Simulation summary

* adsorbed CO2 on Ir(100): rev-vdW-DF2 smallest bond length between O of the adsorbate and Ir of the surface 2.13 Å, smallest bond length between C of the adsorbate and Ir of the surface 2.04 Å, d_max(O-C) within the adsorbate 1.37 Å